Task: estimate the LDA result for Ga1 Ti1 (#62).
Answer: volume 14.9 Å³/atom

Task: estimate the r2SCAN result for ordered AlP₀.₅Sb₀.₅ (#26) (at 6 GPa).
Answer: volume 22.9 Å³/atom